DFT results

| Crystal | Symmetry | Case | Method | Result |
|---|---|---|---|---|
| La2MnO4 | I4/mmm, No. 139 | - | hybrid DFT (HSE06) | unit cell dimension a 3.942 Å; c lattice constant 12.96 Å; mass density 6.541 g/cc; average nearest-neighbor distance ⟨dNN⟩ 2.187 Å; shortest O–neighbor distance in the first coordination shell 1.971 Å; maximum first-shell O–neighbour separation r_max 2.350 Å |
| ordered In0.2Ga0.8P0.4Sb0.6 | R3m, No. 160 | 4 GPa | DFT (r2SCAN) | unit cell dimension a 4.130 Å; c lattice constant 50.67 Å; mass density 5.463 g/cc; average nearest-neighbor distance ⟨dNN⟩ 2.453 Å; shortest In–neighbor distance in the first coordination shell 2.524 Å; maximum first-shell In–neighbour separation r_max 2.774 Å |